First-principles data

compound	space group	system	method	remark	result
ordered In₀.₄Al₀.₆As₀.₂P₀.₈	No. 160	+1.6% biaxial strain in the (0001) plane, other dimensions held	PBEsol	-	directional harmonic mean hole mass ⟨1/mh*⟩⁻¹ 0.241 m_0; E_strain 6.363 meV/atom; mean in-plane stress σ∥ (positive = tensile) 2.701 GPa
Al2 O7 Si2	No. 227	-	LDA	-	directional harmonic mean hole mass ⟨1/mh*⟩⁻¹ 1.400 m_0
M-type LuTaO4	C2/c	+2% biaxial strain in the (100) plane	PBEsol	-	directional harmonic mean hole mass ⟨1/mh*⟩⁻¹ 1.694 m_0; E_strain 9.089 meV/atom; mean in-plane stress σ∥ (positive = tensile) 6.238 GPa
ordered CsMg₀.₅Cd₀.₅Sb₀.₇₅As₀.₂₅	No. 42	at 1 GPa	PBEsol	doubtful: the gap is so narrow that the bands may be inverted	directional harmonic mean hole mass ⟨1/mh*⟩⁻¹ 0.370 m_0